crystal	symmetry	system	theory	calculated band gap [eV]
HfZrGa$_2$(100) surface	I-4m2	9.6-Å-thick slab	r2SCAN+rVV10	0.00
IrCo$_3$Ni$_2$(11-20) surface	P3m1	7.7-Å-thick slab	LDA	0.00